First-principles data

4-layer-thick WS$_2$ sheet with an AbA-BcB-CaC-AbA stacking arrangement, notation starts at the bottom, capitals mark anions, charge added by symmetric dual gating, carriers thermalized at 300 K, structure kept fixed / LDA (remark: not checked against measurements) / fraction of the doped electrons in layer 3 from the bottom at n = 1×10¹³ cm⁻²: 0.22 / fraction of the doped electrons in layer 4 from the bottom at n = 1×10¹³ cm⁻²: 0.07 / fraction of the doped electrons in layer 1 from the bottom at n = 3×10¹³ cm⁻²: 0.33 / fraction of the doped electrons in layer 2 from the bottom at n = 3×10¹³ cm⁻²: 0.32 / fraction of the doped electrons in layer 3 from the bottom at n = 3×10¹³ cm⁻²: 0.23 / fraction of the doped electrons in layer 4 from the bottom at n = 3×10¹³ cm⁻²: 0.12